DFT results

rev-vdW-DF2 with HSE06 band edges gives a silver substitutional on zinc in zinc-blende ZnS (atoms exchanged with reservoirs of the pure elements) (remark: not checked against measurements) a formation energy ΔE_f with the Fermi level at the center of the bandgap of 1.91 eV and a thermodynamically stable charge state at E_F = E_VBM + E_g/2 of -1 e. optB88-vdW on rev-vdW-DF2 geometries gives an ordered monolayer of the phosphonic acid C6H7O3P (R-PO(OH)2 → RPO3* + H2, R = phenyl) on bare Rh(111) (remark: not checked against measurements; a small difference, which magnifies errors) an incremental reaction energy per added molecule (3.22 → 4.02 nm⁻², negative if exothermic) of -1.8 eV and an incremental reaction energy per added molecule (4.02 → 4.60 nm⁻², negative if exothermic) of -1.0 eV.